Calculated properties

Within DFT (LDA), Al-doped tetragonal (P42/nmc) ZrO2 with Al on 12.5% of cation sites and compensating vacancies on 3.12% of O sites (stress-free, one quasi-random Zr28Al4O62 cell) (remark: the same calculation in r2SCAN+rVV10 missed its lab check; the tetragonal cell is distorted, and is tetragonal only on average) is found to have a ⟨ε^S⟩, static relative permittivity of 26.0, a lowest eigenvalue of the clamped static dielectric tensor of 22.1, a second-largest principal static permittivity at constant strain of 26.3 and a maximum principal value of the clamped static dielectric tensor (constant strain) of 29.5.